Computed values

In-Ga-Zn oxide (amorphous, 1:3:6 metal atomic ratio), O atom (bonded to 1 Ga and 3 Zn; 1.67 Å from the defect) at an O vacancy holding two H (charge +2; as one H on metal and a hydroxyl; the missing O was bonded to 1 Ga and 3 Zn; nearest metals Ga at 1.7 Å, Zn at 2.0 Å, Zn at 2.1 Å, Zn at 2.4 Å and Ga at 3.3 Å) / LAK on r2SCAN geometries (remark: such values missed their lab check; a learned potential made the glass; includes a lasting rearrangement of the glass) / C_Q(¹⁷O) -2.16 MHz
InGaZnO$_{4}$ in the amorphous state, O atom (bonded to 1 In, 1 Ga and 1 Zn; 2.74 Å from the defect) at interstitial H (charge -1; as H on metal; nearest metals In at 1.8 Å, Zn at 2.0 Å, In at 2.2 Å, In at 2.7 Å and Zn at 2.8 Å) / LAK on r2SCAN geometries (remark: such values missed their lab check; a learned potential made the glass; usually not the lowest form at this charge) / C_Q(¹⁷O) 4.47 MHz
amorphous In-Zn oxide (In:Zn = 1:1), O atom (neighbours Zn at 2.02 Å (which has 3 O), Zn at 2.03 Å (5 O), In at 2.06 Å (5 O), In at 2.15 Å (5 O); 2.67 Å from the defect) at an O vacancy (charge 0; the missing O was bonded to 3 In and 1 Zn; nearest metals Zn at 1.8 Å, In at 2.0 Å, In at 2.5 Å, In at 2.7 Å and Zn at 2.8 Å) / LAK on r2SCAN geometries (remark: such values missed their lab check; a learned potential made the glass) / C_Q(¹⁷O) -2.46 MHz / quadrupole asymmetry parameter η 0.80
In-Ga-Zn oxide (amorphous, 1:3:2 metal atomic ratio), O atom (bonded to 2 Ga and 1 Zn; 2.87 Å from the defect) at an O vacancy (charge 0; the missing O was bonded to 2 Ga and 1 Zn; nearest metals Ga at 1.5 Å, Ga at 1.8 Å, Zn at 2.7 Å, Ga at 3.4 Å and Zn at 3.5 Å) / LAK on r2SCAN geometries (remark: such values missed their lab check; a learned potential made the glass; the sign means little, as η is near 1) / C_Q(¹⁷O) 3.60 MHz
In-Ga-Zn oxide (amorphous, 10:1:1 metal atomic ratio), O atom (bonded to 4 In; 3.00 Å from the defect) at interstitial H (charge +1; as a hydroxyl; nearest metals In at 2.6 Å, In at 2.7 Å, In at 2.7 Å, Ga at 2.9 Å and In at 3.0 Å) / LAK on r2SCAN geometries (remark: such values missed their lab check; a learned potential made the glass; the sign means little, as η is near 1) / C_Q(¹⁷O) -2.48 MHz
In-Ga-Zn oxide (amorphous, 2:1:1 metal atomic ratio), O atom (bonded to 2 In and 1 Zn at 2.00 to 2.11 Å), pristine, quenched model 1 / LAK on r2SCAN geometries (remark: such values missed their lab check; a learned potential made the glass; the sign means little, as η is near 1) / C_Q(¹⁷O) -2.61 MHz
In-Ga-Zn oxide (amorphous, 3:2:1 metal atomic ratio), O atom (bonded to 1 In, 1 Ga and 1 Zn; 3.51 Å from the defect) at interstitial H (charge +1; as a hydroxyl; nearest metals Ga at 2.4 Å, Ga at 2.7 Å, In at 2.8 Å, Ga at 3.1 Å and Ga at 3.4 Å) / r²SCAN (remark: such values missed their lab check; a learned potential made the glass) / C_Q(¹⁷O) 3.85 MHz / quadrupole asymmetry parameter η 0.68
In-Ga-Zn oxide (amorphous, 3:1:2 metal atomic ratio), O atom (bonded to 2 In and 1 Zn; 3.14 Å from the defect) at an O vacancy holding one H (charge +1; as H on metal; the missing O was bonded to 2 In, 1 Ga and 1 Zn; nearest metals In at 2.0 Å, In at 2.2 Å, Ga at 2.3 Å, Zn at 2.9 Å and Ga at 3.3 Å) / r²SCAN (remark: such values missed their lab check; a learned potential made the glass) / C_Q(¹⁷O) 4.12 MHz / quadrupole asymmetry parameter η 0.77
amorphous indium-gallium oxide (2:1 In:Ga), O atom (bonded to 4 In; to 3 In without the defect; 2.76 Å from the defect) at interstitial H (charge -1; as H on metal; nearest metals In at 1.8 Å, In at 2.2 Å, In at 2.5 Å, In at 3.0 Å and In at 3.2 Å) / LAK on r2SCAN geometries (remark: such values missed their lab check; a learned potential made the glass; usually not the lowest form at this charge; includes a lasting rearrangement of the glass) / C_Q(¹⁷O) 3.72 MHz
amorphous In-Ga-Zn oxide (In:Ga:Zn = 1:2:1), O atom (bonded to 1 In and 2 Ga; to 1 In, 2 Ga and 1 Zn without the defect; 2.62 Å from the defect) at an O vacancy (charge +2; the missing O was bonded to 2 In and 1 Ga; nearest metals In at 2.4 Å, Ga at 2.6 Å, Ga at 2.8 Å, In at 3.0 Å and Ga at 3.2 Å) / HSE06 on r2SCAN geometries (remark: such values missed their lab check; a learned potential made the glass) / C_Q(¹⁷O) 4.63 MHz
amorphous indium-zinc oxide (1:3 In:Zn), O atom (bonded to 2 In and 2 Zn; to 2 In and 1 Zn without the defect; 2.97 Å from the defect) at interstitial H (charge -1; as a hydroxyl; nearest metals Zn at 2.4 Å, Zn at 2.4 Å, In at 2.5 Å, In at 2.6 Å and Zn at 3.4 Å) / LAK on r2SCAN geometries (remark: such values missed their lab check; a learned potential made the glass; it may ionize in a larger cell; metals trap two of the electrons, and in HSE06 such forms are almost never as stable as charge +1) / C_Q(¹⁷O) 3.95 MHz
amorphous In-Ga-Zn oxide (In:Ga:Zn = 5:1:3), O atom (bonded to 4 In; 2.71 Å from the defect) at an O vacancy (charge 0; the missing O was bonded to 4 In; nearest metals In at 1.8 Å, In at 2.2 Å, In at 2.3 Å, In at 2.5 Å and In at 3.7 Å) / r²SCAN (remark: such values missed their lab check; a learned potential made the glass) / C_Q(¹⁷O) 2.92 MHz / quadrupole asymmetry parameter η 0.38
amorphous indium-gallium oxide (3:1 In:Ga), O atom (bonded to 3 In; 3.01 Å from the defect) at interstitial H (charge +1; as a hydroxyl; nearest metals In at 2.5 Å, In at 2.6 Å, In at 2.8 Å, In at 2.9 Å and In at 2.9 Å) / HSE06 on r2SCAN geometries (remark: such values missed their lab check; a learned potential made the glass) / C_Q(¹⁷O) 5.42 MHz
In-Ga-Zn oxide (amorphous, 1:4:1 metal atomic ratio), O atom (bonded to 3 Ga; 3.89 Å from the defect) at interstitial H (charge -1; as a hydroxyl; nearest metals Ga at 2.4 Å, Ga at 2.5 Å, Ga at 2.9 Å, In at 3.1 Å and Ga at 3.3 Å) / HSE06 on r2SCAN geometries (remark: such values missed their lab check; a learned potential made the glass; metals trap two of the electrons, and in HSE06 such forms are almost never as stable as charge +1) / C_Q(¹⁷O) 6.04 MHz
Ga$_{2}$O$_{3}$ in the amorphous state, O atom (bonded to 3 Ga; 3.56 Å from the defect) (the lower in coupling of 2 such) at an O vacancy holding two H (charge 0; as two H on metals; the missing O was bonded to 3 Ga; nearest metals Ga at 1.8 Å, Ga at 1.8 Å, Ga at 2.5 Å, Ga at 3.1 Å and Ga at 3.5 Å) / HSE06 on r2SCAN geometries (remark: such values missed their lab check; a learned potential made the glass) / C_Q(¹⁷O) 4.48 MHz
In-Ga-Zn oxide (amorphous, 3:1:1 metal atomic ratio), O atom (bonded to 4 In; 3.21 Å from the defect) at an O vacancy (charge +2; the missing O was bonded to 2 In, 1 Ga and 1 Zn; nearest metals Zn at 2.1 Å, In at 2.4 Å, Ga at 2.5 Å, In at 2.7 Å and Zn at 3.3 Å) / HSE06 on r2SCAN geometries (remark: such values missed their lab check; a learned potential made the glass; includes a lasting rearrangement of the glass; the sign means little, as η is near 1) / C_Q(¹⁷O) 2.46 MHz